Calculated properties

| crystal | case | method | remark | maximum Gibbs energy rise from the reactants or any minimum to a later transition state at 25 °C [kJ/mol] | common logarithm of the transition-state theory (TST) rate per bond per second in 1 molar etchant at 25 °C |
|---|---|---|---|---|---|
| H3PO4-induced splitting of the Si–N bond in a water-solvated silicon nitride cluster (Si(NH2)2(OH)-NHSiH3) | no further explicit waters, etchant at 1 mol/L, associative path | ωB97M-V/SMD//B3LYP-D4 | this method missed its lab check; probably overstates the barrier, as another protonated group would leave first; ωB97M-V's Si-N barriers are far below those from measured etch rates | 40.7 | 5.7 |